| compound | space group | functional | mixing enthalpy with respect to Cmmm Fr₃KBr₄ and Cmmm Fr₃KCl₄ [meV atom⁻¹] |
|---|---|---|---|
| Fr₃KBr₂Cl₂ | Cmmm, orthorhombic | MS0 | 1.551 |